Simulation summary

GeSiO4 (space group C2), C2 order with 75% unlike pairs | DFT (PBE) | unit cell dimension a: 5.040 Å | unit cell dimension b: 8.984 Å | unit cell dimension c: 8.537 Å | D_calc: 2.831 g/cc | mean distance to the closest neighbouring atom: 1.658 Å
Ni (nickel), spins ferromagnetic | DFT (PBE) | computed bandgap energy: 0.00 eV; vs measured: Ni (Fm-3m): band gap 0 eV (a metal, no gap)
PdNi3Si4 (space group #6) | GFN1-xTB (tight binding) (remark: doubtful: it relaxed to a cell whose proportions differ from the given one's by over 8%) | VRH shear modulus G: 27.92 GPa | VRH-averaged elastic modulus E: 76.67 GPa
YScIn2N4 (space group #166), -1.5% uniaxial strain along [11-20] | SCAN | computed E_g^dir: 2.291 eV